Crystal  Space group  Case  Method  Remark  E_surf [J/m2]
Ca₅Mn₈O₂₄Sr₃  Pm  (101) surface plane  r²SCAN  may be polar  1.35
germanium(IV) oxide  C2/m  (100) surface plane  r²SCAN  -  0.42